| crystal | case | method | remark | result |
|---|---|---|---|---|
| clean (110) facet of Mo | MoF6 adsorbed on a full inhibitor layer of aniline (bound by aniline → C6H6N* + ½ H2; 2.6 per nm²), A = 1.54 nm² per cell | transition-state theory on optB88-vdW//r²SCAN+rVV10 | not checked against measurements; each molecule is taken to wait as the bound ion; the adsorbed precursor is ionized, so this holds only at about one per cell; with estimated vibrations | Arrhenius E_des for intact molecular desorption at 400 °C 1.80 eV; log10(k_des/s⁻¹) for molecular desorption at 250 °C -2.1; log10(k_des/s⁻¹) for molecular desorption at 400 °C 1.8; log10(k_des/s⁻¹) for molecular desorption at 550 °C 4.3 |
| bare Ge(100), with buckled dimers (p(2×2)) | Si3H8 adsorbed, 1.28 nm² cell | transition-state theory on optB88-vdW//r²SCAN+rVV10 | not checked against measurements | Arrhenius E_des for intact molecular desorption at 250 °C 0.62 eV; log10(k_des/s⁻¹) for molecular desorption at 150 °C 10.9; log10(k_des/s⁻¹) for molecular desorption at 250 °C 12.4 |